First-principles data

LDA gives orthorhombic AuSbH₄ in Cmmm, orthorhombic (at 4.5 GPa) (remark: doubtful: the k-mesh, or the interpolation on it, may be too coarse) a D(E) averaged from about 0.2 eV below to about 0.2 eV above E_F of 0.187 states/eV per atom. WC predicts that cubic HfRuSi in F4̄3m, cubic has a D(E) averaged from about 0.2 eV below to about 0.2 eV above E_F of 1.274 states/eV per atom and a Fermi velocity averaged over the Fermi surface of 3.056 10⁵ m/s. PBE+rVV10L predicts that trigonal WTaSe₂Te₂ in P3m1, trigonal has a D(E) averaged from about 0.2 eV below to about 0.2 eV above E_F of 0.536 states/eV per atom. TPSS gives orthorhombic HfTiW₂Mo₂ in Imm2, orthorhombic (biaxially strained by -2% in the (001) plane) a D(E) averaged from about 0.2 eV below to about 0.2 eV above E_F of 0.483 states/eV per atom. GGA-PBE gives InGa2Bi3 in P3m1 (+2.25% biaxial strain in the (10-10) plane) a D(E) averaged from about 0.2 eV below to about 0.2 eV above E_F of 0.151 states/eV per atom, a strain-induced change in total energy of 5.906 meV/atom and a direction-averaged in-plane stress σ_ip (positive for tension) of 1.301 GPa. LDA (VWN) gives orthorhombic IrCu₃ in Cmmm, orthorhombic (at 4 GPa) a D(E) averaged from about 0.2 eV below to about 0.2 eV above E_F of 0.548 states/eV per atom and a Fermi velocity averaged over the Fermi surface of 5.163 10⁵ m/s. GGA-PBEsol gives rhombohedral TaNbW₅Mo in R3m, rhombohedral (remark: doubtful) a D(E) averaged from about 0.2 eV below to about 0.2 eV above E_F of 0.378 states/eV per atom. PBE+SOC predicts that NbMoAs2 in P-6m2 has a D(E) averaged from about 0.2 eV below to about 0.2 eV above E_F of 0.717 states/eV per atom.